## Ga4GeSb2Se (space group I-42m)
r²SCAN results
shear modulus: 34 GPa
Young's modulus: 85 GPa

## monoclinic Ba$_6$Y$_2$Fe$_4$O$_{15}$ (space group P2/c, #13)
r²SCAN+U results
shear modulus: 45 GPa
Young's modulus: 117 GPa

## LaPdBi (space group F-43m)
r²SCAN results
shear modulus: 35 GPa
Young's modulus: 90 GPa
measured: Young's modulus 83 GPa (half-Heusler, polycrystal, PEM)

## orthorhombic ZnTi$_6$N$_4$ (space group Cmcm, #63)
r²SCAN results
shear modulus: 128 GPa
Young's modulus: 320 GPa

## orthorhombic Hf(SO$_4$)$_2$ (space group Pnma, #62)
r²SCAN+rVV10 results
shear modulus: 45 GPa
Young's modulus: 117 GPa

## Ruddlesden-Popper Ba$_2$PbO$_4$
r²SCAN results
shear modulus: 48 GPa
Young's modulus: 123 GPa

## alpha-AlAsO$_4$
r²SCAN results
shear modulus: 27 GPa
Young's modulus: 64 GPa

## zinc-blende AlAs (space group F-43m)
r²SCAN+rVV10 results
shear modulus: 45 GPa
Young's modulus: 112 GPa
measured: shear modulus 44 GPa, Young's modulus 116 GPa

## hexagonal SrSn$_3$O$_4$ (space group P$\bar{6}$2c, #190)
r²SCAN results
shear modulus: 23 GPa
Young's modulus: 59 GPa

## monoclinic As$_2$S$_2$O$_9$ (space group P2$_1$/c, #14)
r²SCAN results
shear modulus: 7 GPa
Young's modulus: 18 GPa

## orthorhombic Zr$_6$Tc$_5$Pt (space group Immm, #71)
r²SCAN results
shear modulus: 79 GPa
Young's modulus: 206 GPa

## half-Heusler HfPdSn
r²SCAN results
shear modulus: 65 GPa
Young's modulus: 167 GPa

## orthorhombic Zr$_3$GeO (space group Cmcm, #63)
r²SCAN results
shear modulus: 82 GPa
Young's modulus: 211 GPa

## ZrNbNi6 (space group P-6m2)
r²SCAN results
shear modulus: 86 GPa
Young's modulus: 227 GPa

## cubic HfTa$_3$C$_4$ (space group Pm$\bar{3}$m, #221)
r²SCAN results
shear modulus: 229 GPa
Young's modulus: 553 GPa

## rhombohedral CoRu$_2$S$_4$ (space group R3m, #160)
r²SCAN results
shear modulus: 55 GPa
Young's modulus: 141 GPa

## rhombohedral Ta$_6$Zn$_7$ (space group R$\bar{3}$m, #166)
r²SCAN results
shear modulus: 112 GPa
Young's modulus: 278 GPa

## tetragonal PtTl$_2$ (space group I4/mcm, #140)
r²SCAN results
shear modulus: 23 GPa
Young's modulus: 63 GPa

## monoclinic Li$_5$NiMn$_2$O$_8$ (space group C2/m, #12)
r²SCAN+U results
shear modulus: 87 GPa
Young's modulus: 213 GPa

## hexagonal MoRh$_5$ (space group P$\bar{6}$2m, #189)
r²SCAN results
shear modulus: 126 GPa
Young's modulus: 330 GPa

## tetragonal HfGeO$_4$ (space group I4$_1$/a, #88)
r²SCAN results
shear modulus: 104 GPa
Young's modulus: 272 GPa

## orthorhombic Ba$_2$YCu$_2$CoO$_7$ (space group Ima2, #46)
r²SCAN results
shear modulus: 52 GPa
Young's modulus: 133 GPa

## tetragonal ScZr$_2$In (space group I4/mmm, #139)
r²SCAN+rVV10 results
shear modulus: 47 GPa
Young's modulus: 120 GPa

## Ca2LaZn (space group Cmcm)
r²SCAN+rVV10 results
shear modulus: 13 GPa
Young's modulus: 34 GPa